Simulation summary

FeSb2O6 (P42/mnm) | r2SCAN | crystallographic density D_x: 6.36 g/cm^3 | formation energy with respect to competing phases: 16 meV atom⁻¹ | cohesive energy E_c: 4.53 eV per atom | Fermi-level density of states: 0.18 per eV per atom
cubic antiperovskite Ca3NSb | r2SCAN+rVV10 | crystallographic density D_x: 3.78 g/cm^3 | formation energy with respect to competing phases: -136 meV atom⁻¹ | cohesive energy E_c: 4.18 eV per atom
wurtzite zinc monoxide | r2SCAN | crystallographic density D_x: 5.72 g/cm^3 | cohesive energy E_c: 3.79 eV per atom; vs observed: density 5.606 g/cm³ (bulk), cohesive energy 724 kJ/mol, or 3.75 eV per atom (hexagonal, atomization energy at 0 K)
Sc4Ir7Si6 (Im-3m) | r2SCAN | crystallographic density D_x: 10.90 g/cm^3 | formation energy with respect to competing phases: -29 meV atom⁻¹ | cohesive energy E_c: 6.64 eV per atom | Fermi-level density of states: 0.37 per eV per atom
trigonal dimagnesium silicate (P-3m1, No. 164) | r2SCAN | crystallographic density D_x: 3.20 g/cm^3 | formation energy with respect to competing phases: 66 meV atom⁻¹ | cohesive energy E_c: 5.79 eV per atom; vs observed: Mg2SiO4 (forsterite, Pnma): density 3.22 g/cm³ (specific gravity)
rhombohedral thallium bismuth ditelluride (R-3m, No. 166) | r2SCAN+rVV10 | crystallographic density D_x: 8.00 g/cm^3 | formation energy with respect to competing phases: -36 meV atom⁻¹ | cohesive energy E_c: 2.82 eV per atom; vs observed: density 8.15 g/cm³ (X-ray density)
triclinic MgO14V4Zn3 (P1, No. 1), non-spin-polarized | r2SCAN+U+rVV10 | crystallographic density D_x: 3.80 g/cm^3
triclinic HfO4W (P-1, No. 2) | r2SCAN | crystallographic density D_x: 10.21 g/cm^3 | cohesive energy E_c: 7.13 eV per atom
monoclinic In2MnNiO6 (P2_1/c, No. 14) | r2SCAN+U | crystallographic density D_x: 7.00 g/cm^3 | formation energy with respect to competing phases: 43 meV atom⁻¹
Ti3GeN2 (P63/mmc) | r2SCAN | crystallographic density D_x: 5.83 g/cm^3 | formation energy with respect to competing phases: 22 meV atom⁻¹ | cohesive energy E_c: 6.09 eV per atom | Fermi-level density of states: 0.42 per eV per atom
orthorhombic Cu2HgNd2 (Cmmm, No. 65) | r2SCAN | crystallographic density D_x: 9.05 g/cm^3 | formation energy with respect to competing phases: 6 meV atom⁻¹ | Fermi-level density of states: 0.80 per eV per atom
HoFe2Al (R-3m) | r2SCAN | crystallographic density D_x: 7.80 g/cm^3 | formation energy with respect to competing phases: 31 meV atom⁻¹ | Fermi-level density of states: 0.61 per eV per atom
tetragonal La2PbTe (P4/mmm, No. 123) | r2SCAN+rVV10 | crystallographic density D_x: 7.28 g/cm^3 | formation energy with respect to competing phases: -8 meV atom⁻¹ | cohesive energy E_c: 4.89 eV per atom | Fermi-level density of states: 0.28 per eV per atom
cubic Fe2NTa4 (Fd-3m, No. 227) | r2SCAN | crystallographic density D_x: 14.36 g/cm^3 | formation energy with respect to competing phases: -30 meV atom⁻¹ | cohesive energy E_c: 7.09 eV per atom | Fermi-level density of states: 0.42 per eV per atom
LiCaNiH6 (F-43m) | r2SCAN | crystallographic density D_x: 2.42 g/cm^3 | formation energy with respect to competing phases: 25 meV atom⁻¹ | cohesive energy E_c: 2.86 eV per atom | Fermi-level density of states: 0.16 per eV per atom
LiCrSi2O6 (C2/c) | r2SCAN+U | crystallographic density D_x: 3.43 g/cm^3 | formation energy with respect to competing phases: -8 meV atom⁻¹
MgCdSi2P4 (I-4) | r2SCAN | crystallographic density D_x: 3.13 g/cm^3 | formation energy with respect to competing phases: -2 meV atom⁻¹ | cohesive energy E_c: 3.62 eV per atom
antifluorite dilithium telluride | r2SCAN | crystallographic density D_x: 3.40 g/cm^3 | formation energy with respect to competing phases: -254 meV atom⁻¹ | cohesive energy E_c: 3.00 eV per atom; vs observed: density 3.39 g/cm³ (fluorite, X-ray), cohesive energy 2.97 eV per atom (heats of formation)
orthorhombic CTi3 (Immm, No. 71) | r2SCAN | crystallographic density D_x: 4.42 g/cm^3 | formation energy with respect to competing phases: 80 meV atom⁻¹ | cohesive energy E_c: 5.90 eV per atom | Fermi-level density of states: 0.90 per eV per atom
cubic PbSn3Te4 (Pm-3m, No. 221) | r2SCAN+rVV10 | crystallographic density D_x: 6.88 g/cm^3 | formation energy with respect to competing phases: 5 meV atom⁻¹ | cohesive energy E_c: 3.27 eV per atom
tetragonal O6Sr3Ti2 (I4/mmm, No. 139) | r2SCAN | crystallographic density D_x: 4.92 g/cm^3 | formation energy with respect to competing phases: 49 meV atom⁻¹ | cohesive energy E_c: 6.04 eV per atom | Fermi-level density of states: 0.27 per eV per atom
trigonal AlIO6Sr (P312, No. 149) | r2SCAN | crystallographic density D_x: 4.71 g/cm^3 | formation energy with respect to competing phases: -64 meV atom⁻¹ | cohesive energy E_c: 4.59 eV per atom
epsilon-titanium(II) hydride (I4/mmm, No. 139) | r2SCAN | crystallographic density D_x: 3.89 g/cm^3 | formation energy with respect to competing phases: -64 meV atom⁻¹ | cohesive energy E_c: 3.66 eV per atom | Fermi-level density of states: 0.29 per eV per atom; vs observed: density 3.91 g/cm³ (face-centred tetragonal); TiH2 (phase not stated): cohesive energy 3.59 eV per atom
orthorhombic NiY3 (Pnma, No. 62) | r2SCAN | crystallographic density D_x: 5.07 g/cm^3 | formation energy with respect to competing phases: -11 meV atom⁻¹ | cohesive energy E_c: 4.46 eV per atom | Fermi-level density of states: 0.94 per eV per atom